GGA-PBE run on CdZnSeS [Pmm2], (001) plane strained biaxially by -2% finished: ΔE vs. the undeformed cell = 4.199 meV atom⁻¹, average in-plane normal stress (+ tensile, − compressive) = -1.268 GPa
DFT-LDA run on Al3NPAs [P3m1], -2.4% biaxial strain in the (0001) plane finished: ΔE vs. the undeformed cell = 11.09 meV atom⁻¹, average in-plane normal stress (+ tensile, − compressive) = -4.388 GPa
GGA-PBEsol run on LuVIn [Fmm2], (010) plane strained biaxially by -0.75% finished: net spin moment = 0.0 μB per atom
r2SCAN meta-GGA run on Sr5Co2V3O14 [P-3m1] finished: max. atomic spin moment ms = 2.470 μB